DFT results

Ca5PdAg4 (P4/mmm) / PET-OMAD-S (machine-learned potential) / GH: 20.81 GPa / VRH-averaged elastic modulus E: 53.96 GPa / elastic tensor component C11: 66.22 GPa / elastic tensor component C12: 33.78 GPa / elastic tensor component C13: 33.50 GPa / elastic tensor component C33: 64.20 GPa
K2InH5 (#123) / vdW-DF3-opt1 / GH: 11.13 GPa / VRH-averaged elastic modulus E: 27.88 GPa / elastic tensor component C11: 36.18 GPa / elastic tensor component C12: 1.17 GPa / elastic tensor component C13: 10.17 GPa
Al4BNP4 (#160) / MACE-MPA-0 (machine-learned potential) / GH: 41.78 GPa / VRH-averaged elastic modulus E: 110.1 GPa / elastic tensor component C11: 147.3 GPa / elastic tensor component C12: 65.26 GPa / elastic tensor component C13: 67.07 GPa / elastic tensor component C33: 228.4 GPa
C20H28F2O4 (#14) / r²SCAN+D3(BJ) / GH: 5.76 GPa / VRH-averaged elastic modulus E: 14.77 GPa / νH: 0.281
Pb2CaNP (#123) / PET-OMat-S (machine-learned potential) / GH: 19.74 GPa / VRH-averaged elastic modulus E: 53.21 GPa / elastic tensor component C11: 83.16 GPa / elastic tensor component C12: 47.66 GPa / elastic tensor component C13: 37.19 GPa / elastic tensor component C33: 117.1 GPa
TiMnIrSn (#216) / DFT-PBEsol / GH: 102.3 GPa / VRH-averaged elastic modulus E: 265.9 GPa / elastic tensor component C11: 347.0 GPa / elastic tensor component C12: 157.8 GPa / elastic tensor component C44: 107.8 GPa
Nb4CdGaC2 (P-6m2) / PET-MAD-S 1.6 (machine-learned potential) / GH: 89.27 GPa / VRH-averaged elastic modulus E: 227.8 GPa / elastic tensor component C11: 283.7 GPa / elastic tensor component C12: 106.6 GPa / elastic tensor component C13: 117.2 GPa / elastic tensor component C33: 277.1 GPa
ZrSi5Ge6 (#21) / PET-OMat-S (machine-learned potential) / GH: 24.48 GPa / VRH-averaged elastic modulus E: 65.21 GPa / νH: 0.332 / vL (polycrystal): 4.960 km s⁻¹ / polycrystalline transverse sound velocity: 2.488 km s⁻¹ / Debye temperature (elastic): 290.7 K
Rb2LiCrH6 (#164) / DFT-PBEsol / GH: 9.98 GPa / VRH-averaged elastic modulus E: 25.06 GPa / elastic tensor component C11: 37.12 GPa / elastic tensor component C12: 11.75 GPa / elastic tensor component C13: -0.95 GPa / elastic tensor component C33: 60.64 GPa
Ta2Au2C (R-3m) / SevenNet-l3i5 (machine-learned potential) / GH: 47.89 GPa / VRH-averaged elastic modulus E: 132.9 GPa / elastic tensor component C11: 248.5 GPa / elastic tensor component C12: 160.2 GPa / elastic tensor component C13: 167.0 GPa / elastic tensor component C33: 310.5 GPa
K2HgSiTe4 (#125), P-42m ordering, 100% unlike pairs / SevenNet-0 (machine-learned potential) / GH: 4.57 GPa / VRH-averaged elastic modulus E: 12.29 GPa / frequency of the highest optical mode at Γ in the computed cell: 296.1 1/cm / energy per atom referenced to the I-42m atomic arrangement: 9.545 meV atom⁻¹ / νH: 0.345 / vL (polycrystal): 1.996 km s⁻¹
ZnGeO3 (Amm2) / SOGGA / GH: 37.07 GPa / VRH-averaged elastic modulus E: 98.94 GPa / νH: 0.335 / vL (polycrystal): 5.858 km s⁻¹ / polycrystalline transverse sound velocity: 2.922 km s⁻¹
ReB3 (#166) / SevenNet-0 (machine-learned potential) (remark: doubtful: it relaxed to a cell whose proportions differ from the given one's by over 8%) / GH: 99.75 GPa / VRH-averaged elastic modulus E: 278.7 GPa / elastic tensor component C11: 493.0 GPa / elastic tensor component C12: 359.1 GPa / elastic tensor component C13: 424.6 GPa / elastic tensor component C33: 891.9 GPa
NbVO5 (#129) / PET-MAD-S 1.6 (machine-learned potential) / GH: 44.71 GPa / VRH-averaged elastic modulus E: 112.0 GPa / elastic tensor component C11: 226.5 GPa / elastic tensor component C12: 47.85 GPa / elastic tensor component C13: 47.86 GPa / elastic tensor component C33: 63.72 GPa
Na3TaSe4 (#121) / GAM / GH: 5.18 GPa / VRH-averaged elastic modulus E: 14.22 GPa / elastic tensor component C11: 25.93 GPa / elastic tensor component C12: 14.57 GPa / elastic tensor component C13: 15.67 GPa
HfTiO4 (#65) / DFT-r2SCAN / GH: 115.8 GPa / VRH-averaged elastic modulus E: 298.6 GPa / νH: 0.289 / vL (polycrystal): 7.449 km s⁻¹ / polycrystalline transverse sound velocity: 4.056 km s⁻¹
Ga6P3AsSb2 (#156) / DFT-r2SCAN / GH: 42.80 GPa / VRH-averaged elastic modulus E: 106.2 GPa / elastic tensor component C11: 130.1 GPa / elastic tensor component C12: 42.45 GPa / elastic tensor component C13: 31.03 GPa / elastic tensor component C33: 147.1 GPa
CdHg2Zn2S5 (#160) / Stillinger-Weber (force field) / GH: 31.49 GPa / VRH-averaged elastic modulus E: 83.62 GPa / elastic tensor component C11: 128.2 GPa / elastic tensor component C12: 59.37 GPa / elastic tensor component C13: 56.03 GPa / elastic tensor component C33: 129.3 GPa
Ca4SbAsBr2 (#119) / DFT-PBEsol / GH: 20.56 GPa / VRH-averaged elastic modulus E: 50.90 GPa / elastic tensor component C11: 89.38 GPa / elastic tensor component C12: 20.65 GPa / elastic tensor component C13: 15.22 GPa
AuAgPd2In (#160) / MACE-MPA-0 (machine-learned potential) / GH: 24.20 GPa / VRH-averaged elastic modulus E: 67.21 GPa / elastic tensor component C11: 124.2 GPa / elastic tensor component C12: 82.05 GPa / elastic tensor component C13: 83.48 GPa / elastic tensor component C33: 168.7 GPa
Mg3Y2LuN3O3 (#12), same cell size and shape as Mg3LuSc2N3O3 / SevenNet-0 (machine-learned potential) / GH: 82.77 GPa / VRH-averaged elastic modulus E: 220.6 GPa / νH: 0.332 / vL (polycrystal): 7.232 km s⁻¹ / polycrystalline transverse sound velocity: 3.624 km s⁻¹ / Debye temperature (elastic): 538.9 K
In3TlAl2Sb6 (#25) / PET-MAD-S 1.6 (machine-learned potential) / GH: 21.00 GPa / VRH-averaged elastic modulus E: 54.38 GPa / νH: 0.295 / vL (polycrystal): 3.614 km s⁻¹ / polycrystalline transverse sound velocity: 1.950 km s⁻¹ / Debye temperature (elastic): 201.2 K
TiGeO4 (#65) / DFT-r2SCAN / GH: 132.8 GPa / VRH-averaged elastic modulus E: 336.4 GPa / polycrystalline transverse sound velocity: 5.081 km s⁻¹ / Debye temperature (elastic): 782.9 K
CrPt (#51) / PET-OMat-S (machine-learned potential) (remark: not the ground state) / GH: 117.3 GPa / VRH-averaged elastic modulus E: 299.7 GPa / νH: 0.278 / vL (polycrystal): 5.006 km s⁻¹ / polycrystalline transverse sound velocity: 2.777 km s⁻¹ / Debye temperature (elastic): 386.8 K
IrAuS4 (#10) / MACE-MPA-0 (machine-learned potential) / GH: 36.15 GPa / VRH-averaged elastic modulus E: 89.49 GPa / νH: 0.238 / vL (polycrystal): 3.756 km s⁻¹ / polycrystalline transverse sound velocity: 2.203 km s⁻¹ / Debye temperature (elastic): 271.4 K
Sn4Cd3PbSe2Te6 (#6) / PET-OMAD-S (machine-learned potential) / GH: 19.50 GPa / VRH-averaged elastic modulus E: 51.51 GPa / νH: 0.321 / vL (polycrystal): 3.228 km s⁻¹ / polycrystalline transverse sound velocity: 1.659 km s⁻¹ / Debye temperature (elastic): 181.2 K
CsInCdCl6 (#149), same cell size and shape as CsGaCdCl6 / DFT-PBEsol / GH: 6.10 GPa / VRH-averaged elastic modulus E: 16.80 GPa / elastic tensor component C11: 35.13 GPa / elastic tensor component C12: 21.04 GPa / elastic tensor component C13: 18.54 GPa
Sn3Ge7Pb2 (#8) / PET-OMAD-S (machine-learned potential) / GH: 20.79 GPa / VRH-averaged elastic modulus E: 54.31 GPa / νH: 0.306 / vL (polycrystal): 3.464 km s⁻¹ / polycrystalline transverse sound velocity: 1.831 km s⁻¹ / Debye temperature (elastic): 199.4 K
Cu2CrSiSe4 (I-42m) / PET-OMat-S (machine-learned potential) / GH: 18.53 GPa / VRH-averaged elastic modulus E: 50.41 GPa / elastic tensor component C11: 79.75 GPa / elastic tensor component C12: 55.02 GPa / elastic tensor component C13: 52.56 GPa / elastic tensor component C33: 66.87 GPa
Hf2CBi (#194) / SevenNet-0 (machine-learned potential) / GH: 47.37 GPa / VRH-averaged elastic modulus E: 125.5 GPa / elastic tensor component C11: 205.9 GPa / elastic tensor component C12: 88.67 GPa / elastic tensor component C13: 78.81 GPa / elastic tensor component C33: 172.3 GPa
NbCr2InB4 (#47) / PET-OMat-S (machine-learned potential) / GH: 87.42 GPa / VRH-averaged elastic modulus E: 223.4 GPa / νH: 0.278 / vL (polycrystal): 6.355 km s⁻¹ / polycrystalline transverse sound velocity: 3.524 km s⁻¹ / Debye temperature (elastic): 534.2 K
hcp Kr (P63/mmc), at 1.5 GPa / r²SCAN+D3(BJ) / GH: 5.46 GPa / VRH-averaged elastic modulus E: 14.22 GPa / elastic tensor component C11: 19.92 GPa / elastic tensor component C12: 9.52 GPa / elastic tensor component C13: 6.62 GPa